With N12, we obtain for Tl substituting for Sn in rock-salt SnTe in Fm-3m (1 in 16) (remark: doubtful: it includes the strain energy of another functional's geometry) a substitution energy of 0.25 eV.
Calculations on PtAg3Cu4 in Pmm2 with optB88-vdW yield a DOS within ~0.4 eV of E$_F$ of 0.256 states/eV per atom.